Sr5Mn4O10(CO3) in Pm
functional: r²SCAN+U
dNN(C–O): 1.28 Å
dNN(Mn–O): 1.87 Å
dNN(Sr–O): 2.58 Å

CsBe2InF8 in C2/m
functional: r²SCAN
average Bader charge of Cs: 0.95 e
average Bader charge of Be: 1.78 e
average Bader charge of In: 2.25 e
average Bader charge of F: -0.85 e

tetragonal LaFe2GeP in I4mm, #107
functional: r²SCAN
⟨V_Bader⟩(La): 21.1 Å^3
⟨V_Bader⟩(Fe): 12.7 Å^3
⟨V_Bader⟩(Ge): 20.5 Å^3
⟨V_Bader⟩(P): 19.6 Å^3

Ti4Mn3Ga in Pmmm
functional: r²SCAN
reflectivity for light of wavelength 450 nm: 48 %
reflectivity for light of wavelength 550 nm: 45 %
reflectivity for light of wavelength 633 nm: 48 %
reflectivity for light of wavelength 650 nm: 49 %